crystal	symmetry	system	functional	softest optical mode frequency at q = 0 (negative if unstable) [cm^-1]
tetragonal SnWO5	I4mm, No. 107	-	MACE-MPA-0 (machine-learned potential)	-154.2
orthorhombic KLaAl2Ge2	Pmm2, No. 25	-	PET-MAD-S 1.6 (machine-learned potential)	60.53
Hf2MoCN2	Imm2	-	PET-OMat-S (machine-learned potential)	111.9
monoclinic TaSi3CGe3	Cm, No. 8	-	GFN1-xTB (tight binding)	52.99
tetragonal BaPtSi3	I4mm, No. 107	under uniaxial strain of -1.5% in the [001] direction, other dimensions fixed	PET-MAD-S 1.6 (machine-learned potential)	117.7
hexagonal CdCo6Ge6	P6/mmm, No. 191	-	DFT (PBE)	-107.9
Ni6InAs	P4/mmm	-	MACE-MPA-0 (machine-learned potential)	100.6
monoclinic Tl2AuCuO2	C2/m, No. 12	-	DFT (PBEsol)	41.60
tetragonal W6CoPt	P4/mmm, No. 123	-	MACE-MPA-0 (machine-learned potential)	56.26
tetragonal ordered In0.5Ga0.5S	P4/mmm, No. 123	-	PET-OMAD-S (machine-learned potential)	62.09
CuPt-ordered InGaSb2	R3m	-2.4% biaxial strain in the (0001) plane, other dimensions held	PBE+D3(BJ)	48.92
monoclinic ordered AlAs0.875Sb0.125	Pm, No. 6	biaxial ε∥ = +2%, (001) plane	DFT (PBEsol)	54.73
hexagonal copper gallium oxide	P6_3/mmc, No. 194	in the CuInO2 lattice	PET-OMat-S (machine-learned potential)	47.01
Rb5Cl4I	P4/mmm	-	DFT (PBE)	-29.82
orthorhombic silver sulphide	Cmcm, No. 63	-	RPBE	33.91
hexagonal FeNbS4	P-6m2, No. 187	-	rVV10	19.33
orthorhombic TaW	Cmmm, No. 65	-	PET-OMAD-S (machine-learned potential)	125.4
SrGa2P2	P63/mmc	-	DFT (PBE)	49.98
Sr4As2O	I4/mmm	-	MACE-MPA-0 (machine-learned potential)	57.40
rhombohedral ZrSn3S8	R-3m, No. 166	-	DFT (PBE)	-25.55
zinc(II) oxide	-	uniaxial [1-100] strain of -1%	PW91	97.60
tetragonal CaYSbS	P4/mmm, No. 123	-	DFT (PBEsol)	38.33
rhombohedral Sr3LaSi8	R32, No. 155	-	DFT (PBEsol)	48.43
trigonal PdAl2Sn2	P-3m1, No. 164	-	PET-OMat-S (machine-learned potential)	46.86